According to rev-vdW-DF2, Ta(CH3)Cl2(ads) → TaCl2(ads) + CH3(ads) on TaSi2(10-12) with Si termination has a tantalum-carbon distance in the activated complex (bond being broken) of 3.38 Å, a ν_imag of the transition state (magnitude, slab frozen) of 54 cm-1, a net Bader charge on the adsorbate in the activated complex of -0.29 e and a zero-point energy correction to the forward activation energy of -0.03 eV.
According to rev-vdW-DF2, Ta(CH3)3(ads) → Ta(CH3)2(ads) + CH3(ads) on Al3Ta(110) with Al termination (remark: the saddle has no imaginary mode on a rigid slab) has a tantalum-carbon distance in the activated complex (bond being broken) of 4.11 Å, a net Bader charge on the adsorbate in the activated complex of -1.15 e and a zero-point energy correction to the forward activation energy of -0.05 eV.